Computed values

- Y4CoGa12 intermetallic in Im-3m, temperature: 1200: PET-MAD spread in axial thermal expansivity (largest minus smallest) from 300 to 1200 K, by molecular dynamics with a foundation-model potential 0.0 ×10⁻⁶ K⁻¹